First-principles data

Calculations on a surface Si atom (bonded to 3 Co and 3 Si, and to N of the adsorbate; level with the adsorbate-free surface's top heavy atom) beside intact adsorbed tBuNH2 on clean CoSi₂(111) surface with Si–Co–Si trilayer termination (adsorbed at an areal density of 0.91/nm²) with r²SCAN+rVV10 yield a length of the shortest silicon–cobalt bond of 2.26 Å, a largest bonded Si–Co distance of 2.32 Å, a shortest Si–Si bond of 2.58 Å, a longest Si-Si bond distance of 2.60 Å and a length of the Si-N bond to the adsorbed species of 1.97 Å.